- Mg3Sb2 (P-3m1): DFT (PBE) enthalpy of formation -0.36 eV atom⁻¹; vs measured: formation enthalpy = -313 kJ/mol (trigonal, 298 K)
- TbFeAl2B3 (P63mc): DFT (PBE) enthalpy of formation 0.07 eV atom⁻¹